DD-RSH-CAM predicts that Y substituting for Ga in ordered Ga0.5Al0.5Sb [P-4m2] (ordered alloy) has an only stable charge state of 0.00 e.
HSE06 gives Y substituting for Al in ordered Ga0.875Al0.125As [F-43m] (ordered alloy) an only stable charge state of 0.00 e.
r2SCAN with HSE06 band edges gives Er on Al's site in zinc-blende AlP [F-43m] (remark: a further charge may be stable) an only stable charge state of 0.00 e.
HSE06 predicts that Sc on Al's site in AlSb [F-43m] has an only stable charge state of 0.00 e.
HSE06 gives As substituting for Bi in rhombohedral bismuth(III) selenide (remark: this method missed its lab check) an only stable charge state of 0.00 e.
DD-RSH-CAM gives Y substituting for Sb in BiSbTe3 [P2/m] (ordered alloy) (remark: this method missed its lab check) an only stable charge state of 0.00 e.
HSE06 gives Sc substituting for Al in ordered In0.125Al0.875N [Cm] (ordered compound, not a random alloy, Wyckoff site 2a, 4 × N at d_avg = 1.91 Å) an only stable charge state of 0.00 e.
r2SCAN+rVV10 with HSE06 band edges gives interstitial Ar in γ-InSe [R3m] (remark: a lower state may be missing; a further charge may be stable) an only stable charge state of 0.00 e.
DD-RSH-CAM gives Ar at an interstitial site in ordered AlSb0.125As0.875 [F-43m] (ordered alloy) (remark: a lower state may be missing; this method missed its lab check) an only stable charge state of 0.00 e.